Calculated properties

| Compound | System | Functional | Remark | I_IR per cell (E ⊥ surface) [km/mol] |
|---|---|---|---|---|
| OH-terminated α-cristobalite SiO2(101) with 4.9 single Si-OH groups per nm² | band of the torsion of OH bonded to Si (one mode per cell) at the reacting site after the step O-H* + HfI4 → O-HfI3* + HI, cell area 1.6 nm² | HSE06-D3(BJ) | not checked against measurements; the product may have lower forms | 0.2 |